compound  symmetry  case  functional  remark  result
C4 Si1 Ti1 V2  #156  [0001] axis strained uniaxially by +0.75%  HSE06  -  calculated band-gap energy 0.00 eV
Mg6Pd2Cu  P-3m1  -  optB88-vdW  doubtful: it includes the strain energy of another functional's geometry  formation energy -0.38 eV atom⁻¹
InAlP2  C2/m  -  HSE06  -  volume per atom 18.2 Å³ per atom
Cd1 Hg3 Se5 Zn1  #44  4 GPa  Stillinger-Weber (force field)  -  lowest optical phonon frequency at Γ (imaginary shown as negative) 38.10 cm-1
Ba1 Ca1 Mo4 O8  #38  -  optB86b-vdW+U  -  mean density of states in a window of roughly ±0.4 eV centred on E_F 0.321 states/eV per atom
In1 Tm2  #194  4 GPa  HSE06  -  calculated band-gap energy 0.00 eV
Pb1 S1 Se1 Sn2 Te1  #107  -  GAM  -  volume per atom 33.3 Å³ per atom
SbGa3P2As2  P3m1  at 4 GPa  r2SCAN  -  a-axis length 3.851 Å; lattice constant c 14.17 Å; calculated density 4.953 g/cm^3; mean distance to the closest neighbouring atom 2.399 Å; average distance from the Sb site to its 4 nearest neighbors 2.744 Å